Calculated properties

Compound & Case & Theory & Remark & Result \\
\hline
amorphous In-Ga-Zn oxide (In:Ga:Zn = 3:1:2) & Ga atom (bonded to 4 O; 2.58 Å from the defect) at an O vacancy holding two H (charge +2; as one H on metal and a hydroxyl; the missing O was bonded to 1 In and 2 Zn; nearest metals Zn at 1.9 Å, Zn at 2.0 Å, In at 2.1 Å, In at 3.3 Å and Ga at 3.4 Å) & LAK on r2SCAN geometries & such values missed their lab check; a learned potential made the glass; the sign means little, as η is near 1 & ⁷¹Ga C_Q 11.0 MHz \\
amorphous indium gallium oxide with an atomic In:Ga ratio of 1:1 & Ga atom (bonded to 4 O; 2.77 Å from the defect) at an O vacancy holding two H (charge +2; as one H on metal and a hydroxyl; the missing O was bonded to 2 In and 2 Ga; nearest metals Ga at 2.0 Å, In at 2.3 Å, Ga at 2.3 Å, In at 3.0 Å and In at 3.3 Å) & DFT (r2SCAN) & such values missed their lab check; a learned potential made the glass & ⁷¹Ga C_Q 23.5 MHz; asymmetry parameter η of the electric field gradient tensor 0.29 \\
amorphous Ga₂O₃ & Ga atom (bonded to 4 O; 3.80 Å from the defect) at interstitial H (charge -1; as a hydroxyl; nearest metals Ga at 2.5 Å, Ga at 2.5 Å, Ga at 2.7 Å, Ga at 3.2 Å and Ga at 3.2 Å) & HSE06 on r2SCAN geometries & such values missed their lab check; a learned potential made the glass; metals trap two of the electrons & ⁷¹Ga C_Q 16.9 MHz \\
amorphous indium gallium oxide with an atomic In:Ga ratio of 1:5 & Ga atom (bonded to 4 O; 3.63 Å from the defect) (the lower in coupling of 2 such) at an O vacancy holding one H (charge -1; as H on metal; the missing O was bonded to 3 Ga; nearest metals Ga at 1.6 Å, Ga at 1.8 Å, Ga at 2.5 Å, Ga at 3.4 Å and Ga at 3.6 Å) & DFT (r2SCAN) & such values missed their lab check; a learned potential made the glass; metals trap two of the electrons, and in HSE06 such forms are almost never as stable as charge +1 & ⁷¹Ga C_Q 23.0 MHz; asymmetry parameter η of the electric field gradient tensor 0.22 \\
amorphous In-Ga-Zn oxide (In:Ga:Zn = 3:2:1) & Ga atom (bonded to 4 O; 3.41 Å from the defect) at interstitial H (charge +1; as a hydroxyl; nearest metals Ga at 2.4 Å, In at 2.6 Å, Ga at 2.7 Å, Ga at 2.7 Å and In at 3.2 Å) & HSE06 on r2SCAN geometries & such values missed their lab check; a learned potential made the glass; the sign means little, as η is near 1 & ⁷¹Ga C_Q -24.2 MHz \\
amorphous In-Ga-Zn-O (In:Ga:Zn = 2:3:1) & Ga atom (bonded to 4 O; 3.17 Å from the defect) at an O vacancy (charge +2; the missing O was bonded to 2 Ga and 1 Zn; nearest metals Ga at 2.0 Å, Zn at 2.1 Å, Zn at 2.7 Å, Ga at 3.2 Å and Ga at 3.2 Å) & HSE06 on r2SCAN geometries & such values missed their lab check; a learned potential made the glass; includes a lasting rearrangement of the glass & ⁷¹Ga C_Q 17.2 MHz \\
amorphous indium gallium oxide with an atomic In:Ga ratio of 2:1 & Ga atom (bonded to 4 O at 1.86 to 1.89 Å), non-defective cell, melt-quench realization 7 & DFT (r2SCAN) & such values missed their lab check; a learned potential made the glass & ⁷¹Ga C_Q -15.4 MHz; asymmetry parameter η of the electric field gradient tensor 0.69 \\
amorphous gallium zinc oxide with an atomic Ga:Zn ratio of 2:1 & Ga atom (bonded to 4 O; 2.34 Å from the defect) at an O vacancy (charge +2; the missing O was bonded to 2 Ga and 2 Zn; nearest metals Ga at 2.1 Å, Ga at 2.3 Å, Zn at 2.4 Å, Zn at 2.7 Å and Ga at 3.6 Å) & LAK on r2SCAN geometries & such values missed their lab check; a learned potential made the glass & ⁷¹Ga C_Q -38.7 MHz \\
amorphous In-Ga-Zn-O (In:Ga:Zn = 1:4:1) & Ga atom (with a share of the trapped electrons; neighbours O at 1.86, 1.86 and 1.95 Å; nearest metal In at 2.59 Å; 3.9 Å from the defect) at interstitial H (charge -1; as a hydroxyl; nearest metals Ga at 2.5 Å, Zn at 2.5 Å, Ga at 2.5 Å, Ga at 2.5 Å and Ga at 2.7 Å) & LAK on r2SCAN geometries & such values missed their lab check; a learned potential made the glass; metals trap two of the electrons, and in HSE06 such forms are almost never as stable as charge +1; includes a lasting rearrangement of the glass; the sign means little, as η is near 1 & ⁷¹Ga C_Q 25.6 MHz; asymmetry parameter η of the electric field gradient tensor 0.93 \\
amorphous gallium zinc oxide with an atomic Ga:Zn ratio of 1:1 & Ga atom (bonded to 4 O at 1.80 to 1.89 Å), non-defective cell, melt-quench realization 8 & HSE06 on r2SCAN geometries & such values missed their lab check; a learned potential made the glass & ⁷¹Ga C_Q -17.6 MHz \\
amorphous indium gallium oxide with an atomic In:Ga ratio of 3:1 & Ga atom (bonded to 6 O; 3.85 Å from the defect) at interstitial H (charge -1; as H on metal; nearest metals In at 1.8 Å, In at 2.1 Å, In at 2.3 Å, In at 2.8 Å and In at 3.5 Å) & DFT (r2SCAN) & such values missed their lab check; a learned potential made the glass; usually not the lowest form at this charge & ⁷¹Ga C_Q 10.9 MHz; asymmetry parameter η of the electric field gradient tensor 0.52 \\
amorphous In-Ga-Zn-O (In:Ga:Zn = 1:1:2) & Ga atom (bonded to 4 O; 2.71 Å from the defect) at an O vacancy holding two H (charge +2; as one H on metal and a hydroxyl; the missing O was bonded to 2 In and 2 Zn; nearest metals Zn at 1.9 Å, In at 2.2 Å, In at 2.5 Å, Zn at 2.6 Å and Ga at 3.3 Å) & DFT (r2SCAN) & such values missed their lab check; a learned potential made the glass; the sign means little, as η is near 1 & ⁷¹Ga C_Q 14.7 MHz; asymmetry parameter η of the electric field gradient tensor 0.95 \\
amorphous gallium zinc oxide with an atomic Ga:Zn ratio of 5:1 & Ga atom (bonded to 5 O at 1.86 to 2.02 Å), non-defective cell, melt-quench realization 7 & HSE06 on r2SCAN geometries & such values missed their lab check; a learned potential made the glass & ⁷¹Ga C_Q 9.6 MHz \\
amorphous In-Ga-Zn-O (In:Ga:Zn = 2:1:3) & Ga atom (bonded to 5 O; 2.34 Å from the defect) at interstitial H (charge -1; as a hydroxyl; nearest metals Ga at 2.3 Å, In at 2.7 Å, Zn at 2.7 Å, In at 2.9 Å and In at 3.0 Å) & LAK on r2SCAN geometries & such values missed their lab check; a learned potential made the glass; the structure isn't a minimum in HSE06; it may ionize in a larger cell; metals trap two of the electrons, and in HSE06 such forms are almost never as stable as charge +1 & ⁷¹Ga C_Q -14.7 MHz \\
amorphous In-Ga-Zn-O (In:Ga:Zn = 1:3:6) & Ga atom (bonded to 4 O at 1.83 to 1.94 Å), non-defective cell, melt-quench realization 8 & HSE06 on r2SCAN geometries & such values missed their lab check; a learned potential made the glass & ⁷¹Ga C_Q -11.4 MHz \\
amorphous In-Ga-Zn-O (In:Ga:Zn = 2:1:2) & Ga atom (bonded to 4 O; 3.57 Å from the defect) at an O vacancy with one H 3.5 Å away (charge -1; as H on metal; the missing O was bonded to 1 In, 1 Ga and 1 Zn; the metals nearest to the vacant site are Zn at 1.7 Å, In at 1.9 Å, In at 2.4 Å, Zn at 3.3 Å and In at 3.4 Å) & HSE06 on r2SCAN geometries & such values missed their lab check; a learned potential made the glass; it may ionize in a larger cell; metals trap two of the electrons, and in HSE06 such forms are almost never as stable as charge +1 & ⁷¹Ga C_Q -6.5 MHz \\
a-InGaZnO₄ model prepared by cooling at 3 K/ps & Ga atom (bonded to 4 O; 3.67 Å from the defect) at an O vacancy (charge +2; the missing O was bonded to 1 In, 1 Ga and 1 Zn; nearest metals In at 2.1 Å, Ga at 2.4 Å, Zn at 2.7 Å, Ga at 3.6 Å and Ga at 3.7 Å) & HSE06 on r2SCAN geometries & such values missed their lab check; a learned potential made the glass; includes a lasting rearrangement of the glass; the sign means little, as η is near 1 & ⁷¹Ga C_Q -20.2 MHz \\
amorphous In-Ga-Zn-O (In:Ga:Zn = 4:1:1) & Ga atom (bonded to 5 O; 2.71 Å from the defect) at interstitial H (charge +1; as a hydroxyl; nearest metals Ga at 2.7 Å, Ga at 2.7 Å, In at 2.8 Å, In at 2.8 Å and In at 3.0 Å) & LAK on r2SCAN geometries & such values missed their lab check; a learned potential made the glass; the sign means little, as η is near 1 & ⁷¹Ga C_Q 12.8 MHz \\
amorphous Ga-Zn oxide (Ga:Zn = 1:2) & Ga atom (bonded to 4 O; 3.35 Å from the defect) at an O vacancy holding one H (charge -1; as H on metal; the missing O was bonded to 1 Ga and 3 Zn; nearest metals Ga at 1.7 Å, Zn at 1.9 Å, Zn at 2.1 Å, Zn at 2.3 Å and Ga at 3.5 Å) & HSE06 on r2SCAN geometries & such values missed their lab check; a learned potential made the glass; metals trap two of the electrons, and in HSE06 such forms are almost never as stable as charge +1 & ⁷¹Ga C_Q 11.4 MHz \\
amorphous In-Ga oxide (In:Ga = 1:2) & Ga atom (neighbours O at 1.89, 1.89, 1.91, 2.00 and 2.07 Å; nearest metal Ga at 3.08 Å; 2.56 Å from the defect) at interstitial H (charge +1; as a hydroxyl; nearest metals Ga at 2.3 Å, Ga at 2.5 Å, Ga at 2.6 Å, In at 2.8 Å and In at 2.9 Å) & LAK on r2SCAN geometries & such values missed their lab check; a learned potential made the glass & ⁷¹Ga C_Q 34.7 MHz; asymmetry parameter η of the electric field gradient tensor 0.34 \\
amorphous gallium zinc oxide with an atomic Ga:Zn ratio of 1:5 & Ga atom (bonded to 4 O; 3.76 Å from the defect) at interstitial H (charge +1; as a hydroxyl; nearest metals Zn at 2.3 Å, Zn at 2.4 Å, Zn at 2.4 Å, Ga at 2.6 Å and Zn at 3.1 Å) & DFT (r2SCAN) & such values missed their lab check; a learned potential made the glass; includes a lasting rearrangement of the glass & ⁷¹Ga C_Q 19.8 MHz; asymmetry parameter η of the electric field gradient tensor 0.34 \\
amorphous In-Ga-Zn oxide (In:Ga:Zn = 1:2:1) & Ga atom (bonded to 4 O; 3.43 Å from the defect) at an O vacancy with one H 3.3 Å away (charge -1; as H on metal; the missing O was bonded to 2 Ga and 1 Zn; the metals nearest to the vacant site are In at 1.5 Å, Ga at 1.8 Å, Zn at 2.1 Å, In at 3.2 Å and Ga at 3.3 Å) & LAK on r2SCAN geometries & such values missed their lab check; a learned potential made the glass; metals trap two of the electrons, and in HSE06 such forms are almost never as stable as charge +1 & ⁷¹Ga C_Q -19.6 MHz \\